Q: What does r²SCAN give for hexagonal Hf$_{6}$TiSb$_{2}$ (P$\bar{6}$2m, No. 189)?
A: The electrons per atom (filled shells, Sb 5p) is 3.7 and the band centre from the Fermi level (filled shells, Sb 5p) is -4.07 eV.

Task: estimate the r²SCAN result for orthorhombic Y$_{2}$FeB$_{6}$ (Pbam, No. 55).
Answer: resistivity times mean free path along worst axis 84.7 ×10⁻¹⁶ Ω m²

Task: estimate the r²SCAN+rVV10 shifted to the HSE06 gap result for monoclinic C$_{6}$H$_{17}$Ag$_{2}$N$_{3}$O$_{5}$S$_{2}$ (P2$_{1}$, No. 4).
Answer: refractive index at long wavelengths 1.82, electronic permittivity 3.33, refractive index at 589 nm 1.87, birefringence at long wavelengths 0.052, birefringence at 589 nm 0.065 and Abbe number 21

Task: estimate the r²SCAN+rVV10 result for rhombohedral GaSnCl$_{3}$ (R$\bar{3}$, No. 148).
Answer: electron effective mass 0.92 electron masses

Q: What does r²SCAN give for orthorhombic CrCoIr$_{2}$ (Pmmn, No. 59)?
A: The elastic constant (C11) is 457 GPa, the elastic constant (C12) is 105 GPa, the elastic constant (C13) is 132 GPa, the elastic constant (C22) is 408 GPa, the elastic constant (C23) is 173 GPa and the elastic constant (C33) is 439 GPa.

Task: estimate the r²SCAN result for 119Sn Mössbauer spectroscopy of tetragonal AgIn$_{4}$Sn$_{4}$ (I$\bar{4}$2m, No. 121).
Answer: isomer shift against CaSnO3 or SnO2 (Sn) 2.46 mm/s, quadrupole splitting (Sn) 0.19 mm/s, field gradient Vzz (Sn) -2.31 ×10²¹ V/m² and field gradient's asymmetry (Sn) 0.08

Task: estimate the r²SCAN+rVV10 result for monoclinic InNb$_{3}$Te$_{3}$ (P2$_{1}$/m, No. 11).
Answer: calculated band gap with spin-orbit coupling 0.00 eV

Q: What does r²SCAN give for tetragonal La$_{5}$Ir$_{2}$Sn (I4/mcm, No. 140)?
A: The formation energy is -0.78 eV per atom.

Q: What does r²SCAN give for cubic ScCuAuGa (F$\bar{4}$3m, No. 216)?
A: The shear modulus is 19.8 GPa, the Young's modulus is 56.2 GPa, the Poisson ratio is 0.42, the density is 9.65 g/cm³, the hydrostatic bulk modulus is 121 GPa and the universal anisotropy index is 4.5.

Task: estimate the r²SCAN+rVV10 result for C3H11NO7P2Zn (P-1).
Answer: quadrupole coupling size (Zn) 8.57 MHz and highest NQR line (Zn) 2.28 MHz

Q: What does r²SCAN+U+rVV10 give for triclinic C$_{12}$H$_{24}$Cl$_{2}$N$_{4}$NiO$_{18}$Sr$_{2}$ (P$\bar{1}$, No. 2)?
A: The electrons per atom (filled shells, Ni 3d) is 8.2, the band centre from the valence band top (filled shells, Ni 3d) is -2.46 eV, the electrons per atom (filled shells, C 2p) is 2.1, the band centre from the valence band top (filled shells, C 2p) is -5.47 eV, the electrons per atom (filled shells, O 2p) is 4.9 and the band centre from the valence band top (filled shells, O 2p) is -3.60 eV.

Q: What does r²SCAN give for orthorhombic V$_{2}$PdPt$_{3}$ (Cmmm, No. 65)?
A: The plasma frequency is 2.88 eV, the rms Fermi velocity is 2.26 ×10⁵ m/s, the resistivity times mean free path is 14.9 ×10⁻¹⁶ Ω m², the lowest plasma frequency is 2.56 eV, the highest plasma frequency is 3.26 eV and the resistivity times mean free path along best axis is 12.0 ×10⁻¹⁶ Ω m².

Q: What does r²SCAN give for tetragonal Ac$_{2}$Fe$_{3}$CoSi$_{4}$ (P$\bar{4}$m2, No. 115)?
A: The volume is 18.1 Å³ per atom.

Q: What does HSE give for V2MoTe5Se (Cm)?
A: The calculated least direct gap is 0.37 eV.

Q: What does r²SCAN give for BaMgNiGa2 (P4/mmm)?
A: The field gradient Vzz (Ga) is -13.3 ×10²¹ V/m², the field gradient's asymmetry (Ga) is 0.42, the quadrupole coupling size (Ga) is 55.0 MHz and the highest NQR line (Ga) is 28.3 MHz.

Q: What does r²SCAN give for orthorhombic InPO$_{4}$ (indium phosphate) (C222$_{1}$, No. 20)?
A: The field gradient Vzz (In) is 20.0 ×10²¹ V/m², the field gradient's asymmetry (In) is 0.49, the quadrupole coupling size (In) is 374 MHz, the highest NQR line (In) is 61.0 MHz, the field gradient Vzz (P) is -0.80 ×10²¹ V/m² and the field gradient's asymmetry (P) is 0.14.